{"compound": "Ga₉HfZr₂", "space_group": "P4/mmm, tetragonal", "method": "r²SCAN", "remark": "metallic, and in good metals electrons carry most of the heat", "ratio of bulk to shear moduli (K/G)": 2.90, "longitudinal sound velocity [km/s]": 4.36, "transverse elastic wave velocity vt [km/s]": 2.12, "Debye sound velocity vD [km/s]": 2.38, "TD [K]": 276, "κL,min [W m⁻¹ K⁻¹]": 0.72}
{"compound": "Al₃In₂La₃Rh", "space_group": "P6̄2m, hexagonal", "method": "r²SCAN", "bulk modulus K [GPa]": 66}
{"compound": "Ir₂Ni₂Rh₇", "space_group": "P1̄, triclinic", "method": "r²SCAN", "absolute value of the spin moment μS at the Ni site (SOC included) [Bohr magnetons]": 0.70, "absolute value of the spin moment μS at the Rh site (SOC included) [Bohr magnetons]": 0.18, "net μ_spin (SOC) [μB per formula unit]": 2.67}
{"compound": "Hf3Pt12Al", "space_group": "P4/mmm", "method": "r²SCAN", "interband imaginary permittivity ε″ at 3 eV": 25, "interband imaginary permittivity ε″ at 5 eV": 10}
{"compound": "B₄LiO₁₀ScSr₂", "space_group": "P2₁/c, monoclinic", "method": "r²SCAN", "NN B–O separation [Å]": 1.34, "NN Li–O separation [Å]": 1.98, "NN Sc–O separation [Å]": 2.09, "NN Sr–O separation [Å]": 2.48}
{"compound": "MnO₁₂S₃Ti", "space_group": "R3c, rhombohedral", "method": "r²SCAN+U", "mean Mn Bader volume [Å³]": 10.2, "mean Ti Bader volume [Å³]": 6.9, "mean S Bader volume [Å³]": 3.4, "mean O Bader volume [Å³]": 15.9}
{"compound": "CeO₆U₂", "space_group": "Immm, orthorhombic", "method": "r²SCAN+U", "density of electronic states at εF [per eV per atom]": 0.24}
{"compound": "MoSiTa", "space_group": "P6̄2m, hexagonal", "method": "r²SCAN", "interband imaginary permittivity ε″ at 3 eV": 24, "interband imaginary permittivity ε″ at 5 eV": 12}
{"compound": "Ag₂F₈GaPb", "space_group": "P2/m, monoclinic", "method": "HSE", "largest unsigned sphere-projected magnetic moment among silver sites [Bohr magnetons]": 0.33, "largest unsigned sphere-projected magnetic moment among fluorine sites [Bohr magnetons]": 0.12}
{"compound": "EuVF6", "space_group": "R-3", "system": "151Eu Mössbauer spectrum", "method": "r²SCAN", "Eu isomer shift δ (vs. EuF₃) [mm/s]": -4.2}
{"compound": "As₂Ca₅Sb₂", "space_group": "Cmce, orthorhombic", "method": "r²SCAN+rVV10", "number of electrons in occupied 4p states per As atom": 5.0, "DOS-weighted average of E − E_VBM over occupied As 4p states [eV]": -1.42}
{"compound": "Bi5Sb2O12", "space_group": "C2/m", "method": "r²SCAN", "interband imaginary permittivity ε″ at 0.5 eV": 0.30, "interband imaginary permittivity ε″ at 0.75 eV": 2.2, "interband imaginary permittivity ε″ at 1 eV": 3.3, "interband imaginary permittivity ε″ at 1.25 eV": 4.2, "interband imaginary permittivity ε″ at 1.5 eV": 1.8, "interband imaginary permittivity ε″ at 2 eV": 1.6}
{"compound": "C₁₆H₁₃BrN₂O₄S", "space_group": "P1̄, triclinic", "method": "r²SCAN+rVV10", "electron mass 2° off the [11̄0] direction [m₀]": 1.6, "electron mass 19° off the [111] direction [m₀]": 16, "electron mass 18° off the [111̄] direction [m₀]": 28}
{"compound": "Cl₃Cs₂FH₂", "space_group": "Fmm2, orthorhombic", "method": "r²SCAN with spin–orbit coupling", "spin-orbit-induced spin splitting in the valence band [meV]": 0.00, "SOC-induced conduction-band spin splitting [meV]": 0.00}
{"compound": "CoNiY₂", "space_group": "Amm2, orthorhombic", "method": "r²SCAN", "largest spin magnetic moment in an atom-centered sphere [Bohr magnetons]": 1.52}
{"compound": "Y2Rh4In3", "space_group": "Cmce", "method": "r²SCAN", "interband imaginary permittivity ε″ at 0.5 eV": 83, "interband imaginary permittivity ε″ at 0.75 eV": 57, "interband imaginary permittivity ε″ at 1 eV": 52, "interband imaginary permittivity ε″ at 1.25 eV": 33, "interband imaginary permittivity ε″ at 1.5 eV": 24, "interband imaginary permittivity ε″ at 2 eV": 19}
{"compound": "Ni₉Si₂Sn", "space_group": "P4/mmm, tetragonal", "method": "r²SCAN", "net μ_spin (SOC) [μB per formula unit]": 0.56}
{"compound": "Au₂Mg₄Zn", "space_group": "R3̄m, rhombohedral", "method": "r²SCAN", "Au 5d partial density of states at the Fermi level per eV per Au atom": 0.032, "Zn 3d partial density of states at the Fermi level per eV per Zn atom": 0.004}
{"compound": "C₂₄H₄₀N₂O₄", "space_group": "P1̄, triclinic", "method": "r²SCAN+rVV10 shifted to the HSE06 gap", "E_onset (direct absorption, α = 1/μm) [eV]": 4.94, "calculated optical absorption onset relative to Eg [eV]": 0.06, "E_onset (direct absorption, α = 10/μm) [eV]": 5.31, "optical absorption coefficient for vertical transitions at a wavelength of 589 nm [per μm]": 0.00, "ideal solar conversion efficiency of a 0.5 micron thick PV cell without phonon-assisted absorption [%]": 0.0}
{"compound": "K3MnRe2O9", "space_group": "P-3m1", "method": "r²SCAN+U", "interband imaginary permittivity ε″ at 3 eV": 5.6, "interband imaginary permittivity ε″ at 5 eV": 2.6}
{"compound": "Br₂Cl₄Na₂Pu", "space_group": "C2/m, monoclinic", "method": "r²SCAN+rVV10", "me* at 27° from the ab-plane normal [m₀]": 14, "effective electron mass in the b direction [m₀]": 37}
{"compound": "Cu₁₁GaY", "space_group": "C2/m, monoclinic", "method": "r²SCAN", "shear modulus μ [GPa]": 48.5, "Young's modulus (Y) [GPa]": 130, "Poisson ratio": 0.34, "volumetric mass density [g cm⁻³]": 8.35, "bulk modulus [GPa]": 136, "AU": 0.50}
{"compound": "RbNa2GaI4", "space_group": "P2/m", "method": "r²SCAN+rVV10 shifted to the HSE06 gap", "long-wavelength refractive index": 1.99, "ε_inf": 3.97, "n at 589 nm": 2.08, "Δn (long-wavelength limit)": 0.047, "birefringence at 589 nm": 0.060, "Abbe's number": 15}
{"compound": "Br₆CrK₂Li", "space_group": "P3̄m1, trigonal", "method": "r²SCAN+U+rVV10", "atomic volume [A^3/atom]": 28.4}